an adlayer of atomic F on Si-terminated TiSi(210) (axes b < c < a), 0.97 nm² cell by RPBE//rev-vdW-DF2 (remark: not checked against measurements; the surface itself rearranges; lies above a mixture of thinner and denser layers in rev-vdW-DF2) => average formation energy per adsorbate at a coverage of 14.4 nm⁻², relative to gas-phase F2 -3.34 eV
CN(ads) layer on TaN(10-11) (ε phase, N-term.), 1.12 nm² cell by r²SCAN+rVV10//rev-vdW-DF2 (remark: not checked against measurements; at best metastable in rev-vdW-DF2; a forced packing, past saturation; lies above a mixture of thinner and denser layers in rev-vdW-DF2) => average formation energy ΔE_form per adsorbed species at 11.6 adsorbates/nm², with gaseous CH4, NH3 and H2 as references 2.94 eV
an adlayer of CN on Co(0001), 0.85 nm² cell by rev-vdW-DF2 (remark: not checked against measurements) => average formation energy ΔE_form per adsorbed species at 1.2 adsorbates/nm², with gaseous CH4, NH3 and H2 as references 1.88 eV, average formation energy ΔE_form per adsorbed species at 2.4 adsorbates/nm², with gaseous CH4, NH3 and H2 as references 1.89 eV, average formation energy ΔE_form per adsorbed species at 3.5 adsorbates/nm², with gaseous CH4, NH3 and H2 as references 1.90 eV, average formation energy ΔE_form per adsorbed species at 4.7 adsorbates/nm², with gaseous CH4, NH3 and H2 as references 1.95 eV, average formation energy ΔE_form per adsorbed species at 8.2 adsorbates/nm², with gaseous CH4, NH3 and H2 as references 2.36 eV, average formation energy ΔE_form per adsorbed species at 9.4 adsorbates/nm², with gaseous CH4, NH3 and H2 as references 2.54 eV
surface-bound CN on the mixed Co/Si-terminated (100) plane of CoSi, 1.17 nm² cell by r²SCAN+rVV10//rev-vdW-DF2 (remark: not checked against measurements; the surface itself rearranges; at best metastable in rev-vdW-DF2; lies above a mixture of thinner and denser layers in rev-vdW-DF2; the slab's lower magnetic state isn't used) => average formation energy ΔE_form per adsorbed species at 10.2 adsorbates/nm², with gaseous CH4, NH3 and H2 as references 3.18 eV